compound, space group, case, functional, remark, result, measured
NaCa3Zr4N8, R-3m, -, DFT-PBEsol, -, modulus of elasticity in shear 109 GPa; E-modulus 268 GPa, -
SrPtAl4Si2, P4/mmm, -, DFT-r2SCAN, -, net magnetic moment μ 0.00 μB per atom, -
B2CN, Amm2, -, DFT-r2SCAN, -, crystal density 1.91 g/cm3; ΔE vs. competing phases 407 meV per atom; atomisation energy per atom 6.52 eV per atom; density of states at the Fermi level 0.27 per eV per atom, -
AgCuIn2S4, I-4, -, r2SCANh, -, volume per atom 22.8 Å³/atom, -
CoPtSi, F-43m, -, DFT-r2SCAN, -, crystal density 11.31 g/cm3; ΔE vs. competing phases 52 meV per atom; atomisation energy per atom 5.52 eV per atom; density of states at the Fermi level 0.39 per eV per atom, -
Ca2V2O7, P41212, temperature: 300, Boltzmann equation in r2SCAN, -, "lattice thermal conductivity anisotropy ratio κ_max/κ_min at room temperature (BTE, r2SCAN) 1.07; r2SCAN average phonon linewidth-to-frequency ratio at room temperature 3.8 %; ratio of coherence conductivity κc to total lattice thermal conductivity κL at room temperature (BTE with the r2SCAN functional) 35.31 %", -
(011) Na2PdTeSe surface, Imm2, -, r2SCAN+rVV10, -, surface energy 0.29 J/m^2, -
Pb4Sn2TaAsO13, C2, temperature: 300, Boltzmann equation in r2SCAN, -, "average lattice thermal conductivity at room temperature from the Boltzmann transport equation with r2SCAN 0.96 W/m·K; smallest principal value of the lattice thermal conductivity tensor at room temperature from the Boltzmann transport equation with r²SCAN 0.90 W/m·K; lattice thermal conductivity anisotropy ratio κ_max/κ_min at room temperature (BTE, r2SCAN) 1.12; mean relative phonon linewidth at room temperature (BTE, r2SCAN) 6.82 %; ratio of coherence conductivity κc to total lattice thermal conductivity κL at room temperature (BTE with the r2SCAN functional) 71.58 %", -
Cu2ZnSiTe2S2, C2, -, "r2SCAN with the gap of HSE06, with independent particles", -, largest principal refractive index at 1310 nm 2.96, -
Al2GeTe, I-42d, -, HSE06+D3, -, theoretical minimum direct band gap 1.56 eV; theoretical SOC-corrected band gap 1.40 eV; crystal density 4.10 g/cm3; ΔE vs. competing phases 25 meV per atom, -
(010) NaAl4W3Re4O27 surface, Pmc21, -, DFT-r2SCAN, -, vacuum work function 5.53 eV, -
KHI2, P21/m, -, r2SCANh, -, volume per atom 39.5 Å³/atom, -
CaMgNi2H6, Fm-3m, -, DFT-PBEsol, -, volume per atom 7.8 Å³/atom, -
rhombohedral Cr2S3, R-3, temperature: 300, Boltzmann equation in the hybrid HSE06, without scattering by spins, "HSE06 lattice thermal conductivity κ_lat at room temperature, averaged over x, y and z 17.2 W/m·K; HSE06 Boltzmann-transport lattice thermal conductivity κl along the poorest-conducting direction at room temperature 13.48 W/m·K; anisotropy factor κ_lat(max)/κ_lat(min) at room temperature from the BTE with the HSE06 hybrid functional 1.41", Cr2S3 (phase not stated): thermal conductivity 2.43 W/(m K)
Ag4SeO4, I-4, -, HSEsol, -, enthalpy of formation -0.32 eV per atom, -
MnV2O6, Pbcn, -, DFT-r2SCAN, -, modulus of elasticity in shear 69 GPa; E-modulus 175 GPa, -
Bi2Ti2O7, I-42d, -, "Meep, on r2SCAN with the gap of HSE06", -, wire-grid polarisation extinction ratio for 248 nm light 45.4 dB; wire-grid transmission for the passed polarisation at 248 nm 37 %, -
Y3Ta3OsIr4PtSb6, Pmm2, -, DFT-r2SCAN, -, enthalpy of formation -0.86 eV per atom, -
ScBN2, R-3m, -, DFT-HSE06, -, enthalpy of formation -1.45 eV per atom, -
LaVO4, P21/c, temperature: 300, "Boltzmann equation in PET-MAD, on a structure that the potential relaxed and DFT didn't", -, "isotropic average of the lattice thermal conductivity κl at room temperature from MLP-based BTE calculations 2.04 W/m·K; MLIP-BTE lattice thermal conductivity κL in the best-conducting direction at room temperature 2.35 W/m·K; lattice thermal conductivity along the least conductive direction at room temperature (BTE, machine-learned potential) 1.83 W/m·K; max/min LTC anisotropy at room temperature (MLIP-BTE) 1.28; direction-averaged LTC in the isotopically pure limit at room temperature (MLP-based phonon BTE) 2.05 W/m·K; mean relative phonon linewidth at room temperature (BTE, machine-learning potential) 3.24 %", -
WMo2S6, Cmcm, -, HSE06+D3, -, theoretical band gap Eg 1.28 eV, -
LiAu7, Fm-3m, -, DFT-r2SCAN, -, modulus of elasticity in shear 14 GPa; E-modulus 40 GPa, -
Sb2O3, Pccn, (100) surface, r2SCAN+rVV10, -, surface energy 0.27 J/m^2, -
LuScAl2O6, Pmc21, -, "MPB, on r2SCAN with the gap of HSE06", -, minimum wavelength for anomalous GVD in a waveguide 516 nm, -